Computed values

[optPBE-vdW] Zr2InAs (space group Cm, no. 8): density of states within about 0.4 eV of the Fermi level = 0.567 states/eV per atom
[r2SCAN meta-GGA] In2SnPb (space group F222): density of states within about 0.4 eV of the Fermi level = 0.485 states/eV per atom, energy of mixing from InSn and InPb in the I41/amd structure = 4.324 meV/atom